Simulation summary

* LiNbO3-type ZnTiO3 (R3c): r²SCAN (remark: without LO-TO splitting) top optical phonon 783 cm⁻¹
* delta′-NTi2 (I41/amd, no. 141), under biaxial strain of -1% in the (001) plane: GFN1-xTB (tight binding) lowest optical phonon at the zone centre (negative if imaginary) 196.0 cm⁻¹
* KNbS2 (P-6m2, no. 187): GGA-PBEsol energy of formation -1.30 eV per atom
* Al2BaTe4 (P4/nbm, no. 125): r2SCAN+rVV10 (remark: doubtful: it includes the strain energy of another functional's geometry) energy of formation -1.06 eV per atom
* MoNZr (P4/nmm, no. 129), -1% uniaxial deformation along [110]: PET-OMat-S (machine-learned potential) energy relative to the unstrained cell 1.714 meV/atom, uniaxial stress, positive in tension -4.142 GPa
* AgInSe3Zn (P1, no. 1): GGA-PBEsol volume 25.6 Å³ per atom
* SiTeS (Ima2): optPBE-vdW (remark: doubtful: the cell and its end members may not have kept one structure) energy of mixing from SiS2 and SiTe2 in the Ibam structure 30.31 meV/atom
* FePt3B2 (Fmm2), on the lattice of FeNi3B2: r²SCAN (remark: without LO-TO splitting) top optical phonon 723 cm⁻¹
* Ge2NiRuSr (I-4m2, no. 119), under biaxial strain of +3% in the (001) plane: HSE lowest optical phonon at the zone centre (negative if imaginary) 125.5 cm⁻¹
* Br6Cs2GaNa (Fm-3m, no. 225), in the unit cell of Cs2NaInBr6: r²SCAN static permittivity 10.6
* Cu4LiZr (F-43m, no. 216): r²SCAN lowest optical phonon at the zone centre (negative if imaginary) 116.7 cm⁻¹
* Cd2Hg4S3Se3 (P1, no. 1): Stillinger-Weber (force field) (remark: without LO-TO splitting) top optical phonon 356 cm⁻¹